First-principles data

With GW (G0W0@r2SCAN), we obtain for orthorhombic AgLaCaS$_2$Se in Cmcm (using the PbLaAgS$_2$Se cell parameters) a calculated VBM–CBM gap of 2.92 eV.

Calculations on paraelectric thiourea (CH$_4$N$_2$S) (at a pressure of 6 GPa) with HSE06+D3 yield a calculated direct gap E$_g$,dir of 4.213 eV.

Calculations on CrRhPtPd in P4mm with vdW-DF-cx yield a magnetic moment of 0.00 μB/atom.

Calculations on tetragonal Zn$_2$CoMn in I4/mmm with GGA-PBEsol yield a D(E) averaged from about 0.2 eV below to about 0.2 eV above E$_F$ of 0.548 states/eV per atom, a mean Fermi velocity ⟨v$_F$⟩ of 4.210 10⁵ m/s, a spin polarization around the Fermi energy of -38.01 %, a polycrystalline shear modulus in the Voigt-Reuss-Hill approximation of 54.87 GPa, an E$_{VRH}$ of 146.2 GPa and a C$_{11}$ of 177.0 GPa.

With GGA-PBEsol, we obtain for Mg2TiO4 in P-3m1 (on the lattice of Mg2SiO4) an electron effective mass of 0.79 m₀.

Calculations on monoclinic Bi$_4$PbSrO$_8$ in Cm with LDA yield an electron effective mass of 0.49 m₀.

With HSE06+D3, we obtain for C16H12N8Se2 in P-1 (at 4.5 GPa) a calculated VBM–CBM gap of 2.67 eV.

With GGA-PBEsol, we obtain for tetragonal Ag$_4$Ni$_2$PtCo in I4mm a bulk modulus K of 166 GPa.